Calculated properties

At the HSE06 hybrid DFT level, YSc3O6 (Ia-3) shows a net moment of 0.00 μB per atom.

At the GGA-PBEsol level, Be₂Cl₃F (I4₁/acd) shows a mean surface energy of the equilibrium shape of 0.26 J/m², a flatness of the equilibrium shape of 1, an elongation of the equilibrium shape of 1, a sphericity of the equilibrium shape of 0.92 and a formation energy of a 5 nm particle of -1.873 eV per atom.

According to r2SCAN meta-GGA, La3Ni4 (R-3) has a shear modulus of 17 GPa and a Young's modulus of 47 GPa.

According to r2SCAN meta-GGA, TaSi₂ (Cmcm) has an energy of formation of -0.25 eV per atom. In the lab, TaSi2 (P6222) shows a formation enthalpy of -28.466 kcal/mol (298 K).

According to the study of adsorption in HSE06 (starting from r²SCAN's structures), the (001) Hf₃TaSi₆As₂ surface (P1̄) has an adsorption energy of H by HSE06 of -0.12 eV, an adsorption energy of OH by HSE06 of 0.56 eV and an adsorption energy of H less that of OH by HSE06 of -0.68 eV.

At the r2SCAN meta-GGA level, Sc11Ge10 (I4/mmm) shows a theoretical band gap of 0.00 eV.

At the r²SCAN+rVV10 level, In₃Se (R3̄m) shows a net moment of 0.00 μB per atom.

At the r2SCAN meta-GGA level, Nb₄O₉(O₂) (P1) shows a shear modulus of 51 GPa and a Young's modulus of 135 GPa.

According to r2SCAN meta-GGA, MnCoNiGe (P4₂/mmc) has a density of 8.56 g/cm³, an energy above competing phases of 2 meV/atom, a cohesive energy of 4.42 eV/atom and a states at Fermi level of 0.28 per eV per atom.

At the r2SCAN meta-GGA level, the (112̄4) WB₃ surface (P6₃/mmc) shows a surface energy of 2.97 J/m².

At the HSE06 hybrid DFT level, Sr₂CO₄ (Pnma) shows a theoretical least direct gap of 7.22 eV.

According to r2SCAN meta-GGA, the (101) β-ZrSi surface (Cmcm) has a surface energy of 1.63 J/m².

At the r²SCAN+rVV10 level, TaAlSi (Fdd2) shows an energy of formation of -0.38 eV per atom.

At the r²SCAN+rVV10 level, the (011) Ca₂BiRu₂O₇ surface (Cmc2₁) shows a surface energy of 1.33 J/m².

According to HSE06 hybrid DFT, La₄Mg₃O₉ (Cmc2₁) has a theoretical least direct gap of 5.07 eV, a density of 5.88 g/cm³ and an energy above competing phases of 78 meV/atom.

According to the study of doping limits (r²SCAN, against HSE06's band edges), Mg6Se5S (C2/m) has a n-type doping limit below the conduction-band bottom of -0.21 eV, a p-type doping limit above the valence-band top of -0.01 eV and a lower doping limit of -0.21 eV.

At the HSE06 hybrid DFT level, Na₃TaSe₄ (I4̄3m) shows a theoretical least direct gap of 2.40 eV.

At the r²SCAN+rVV10 level, ThP₂S₆ (P4₂/m) shows a density of 3.43 g/cm³, an energy above competing phases of -29 meV/atom and a cohesive energy of 4.51 eV/atom.

According to HSE06 hybrid DFT, Zr₁₂SnTa₂W₂O₃₆ (C2) has a theoretical band gap of 2.75 eV.

According to r²SCAN+rVV10, Pd₆Ge₂Bi (Pnma) has a volume of 16.0 Å³ per atom.

According to r2SCAN meta-GGA, Hf₄ZnN₂ (Cmcm) has an elongation of the equilibrium shape of 1.09, a flatness of the equilibrium shape of 1.01, a share of the equilibrium shape on its main form of face of 43 %, a mean surface energy of the equilibrium shape of 2.08 J/m², a formation energy of a 5 nm particle of -0.986 eV per atom and a sphericity of the equilibrium shape of 0.92.

At the r2SCAN meta-GGA level, HoMg₂ (P6₃/mmc) shows a bulk modulus of 46 GPa.

At the r²SCAN+rVV10 level, Ca₃SbAs (Pnma) shows a bulk modulus of 40 GPa.

At the r2SCAN meta-GGA level, KBaGaTeO₆ (F4̄3m) shows an electronic permittivity by r2SCAN of 4.72.

At the r²SCAN+D4 level, Bi₂SCl₄ (I4/mcm) shows a shear modulus of 11 GPa and a Young's modulus of 27 GPa.

According to r²SCAN+U+rVV10, the (100) CuPd(HCO₃)(NO₃)₃ surface (P2₁) has a surface energy of 0.14 J/m².

At the r²SCAN+rVV10 level, KY₃O₄F₂ (P3̄m1) shows an energy of formation of -3.72 eV per atom.

According to r²SCAN+U, Co₆O₇(OH)₅ (P1) has a bulk modulus of 191 GPa.

At the r²SCAN+rVV10 level, Cd₃₁TcTe₂₄Se₈ (Cmm2) shows a density of 5.74 g/cm³, an energy above competing phases of 42 meV/atom, a cohesive energy of 2.54 eV/atom and a states at Fermi level of 0.00 per eV per atom.

According to r²SCAN+rVV10, the (112̄2) K₂TeO₃ surface (P3̄) (remark: perhaps lowered by a distortion) has a surface energy of 0.41 J/m².

According to HSE06 hybrid DFT, tetragonal BiOBr has a theoretical least direct gap of 3.30 eV. Measurements on it find a smallest direct gap of 3.0 eV (293 K, optical absorption).

According to r2SCAN meta-GGA, Mn₄FeCr₇N₁₂ (P4mm) has a shear modulus of 162 GPa and a Young's modulus of 396 GPa.